First-principles data

- BaPd2Au in R-3m, (11-20) surface, 11.6 Å film: DFT-PBEsol theoretical electronic band gap 0.00 eV